## rhombohedral Li<sub>2</sub>Pd<sub>4</sub>ZnSn (R-3m, no. 166), Ag<sub>Zn</sub> defect, substituted fraction x = 1/4
r2SCAN results
unit-cell edge length a: 4.372 Å
c: 21.34 Å
average nearest-neighbor distance at the 8-coordinate dopant site: 2.742 Å
relative change in mean atomic volume: 1.309 %

## Zr2TiPtSi4 (Pm)
PBEsol results
remark: doubtful: the average over energy may be far from the value at the Fermi level itself, and can even change the other way
density of states within about 0.4 eV of the Fermi energy: 0.527 states/eV per atom

## monoclinic Nb<sub>2</sub>AsP (Cm, no. 8), Hf<sub>Nb</sub> defect (site 5 of 6), Hf doping level: 16.7%
PBEsol results
remark: doubtful
density of states within about 0.4 eV of the Fermi energy: 0.405 states/eV per atom

## (1 1 0) tetragonal BaSrBiCl surface (P4/mmm, no. 123), slab thickness = 9.9 Å
HSE06 results
theoretical E<sub>gap</sub>: 0.92 eV

## monoclinic SnGeS<sub>4</sub> (P2/m, no. 10), isolated sheet, 2L
PBE0@PBE results
theoretical E<sub>gap</sub>: 2.34 eV

## tetragonal Pb<sub>2</sub>ZrTiO<sub>4</sub>S<sub>2</sub> (I4mm, no. 107), N<sub>S</sub> defect (next to 1 Zr), substituted fraction x = 1/6
PET-OMat-S (machine-learned potential) results
substitution energy: 2.47 eV

## delta-tungsten mononitride, Vac<sub>W</sub><sup>×</sup> defect, 36-atom cell, W-rich growth conditions
SevenNet-0 (machine-learned potential) results
formation energy: -0.61 eV

## trigonal SnSi<sub>5</sub>C<sub>6</sub> (P3m1, no. 156)
PBE results
unit-cell edge length a: 3.183 Å
c: 15.67 Å

## (0001) beta-trisilicon tetranitride surface, slab thickness = 4.4 Å
optB88-vdW results
remark: doubtful: it includes the strain energy of another functional's geometry
surface energy γ: 3.10 J m⁻²
measured: Si3N4 (phase not stated): mean surface energy = 1.8 J/m² (clean powder)

## (11-20) hexagonal Fe<sub>2</sub>SeTe surface (P-6m2, no. 187), slab thickness = 4.0 Å
SevenNet-l3i5 (machine-learned potential) results
surface energy γ: 0.54 J m⁻²

## (0 1 0) monoclinic Ga<sub>3</sub>AlN<sub>4</sub> surface (Cm, no. 8), slab thickness = 7.9 Å
HSE06@PBE results
ionization potential (IP): 6.66 eV

## BaGa2As2 (P21/c), (010) surface, 14.8 Å film
PBEsol results
surface energy γ: 0.83 J m⁻²

## (0 1 0) orthorhombic SnSi<sub>3</sub> surface (Fmm2, no. 42), hydrogen-terminated film, 14.5 Å thick
r2SCAN results
slab thickness between the outermost non-H nuclei: 13.14 Å
smallest separation between two non-hydrogen atoms: 2.359 Å

## HfTaSe4 (C2/m), sheet, 2 layers
PBE results
work function Φ: 4.83 eV

## rhombohedral InGaZnO<sub>4</sub> (indium gallium zinc oxide) (R3m, no. 160), (11-20) facet, slab thickness = 8.2 Å
PBEsol results
ionization potential (IP): 5.99 eV

## WGeSi (Cm)
PBEsol results
formation enthalpy: -0.22 eV/atom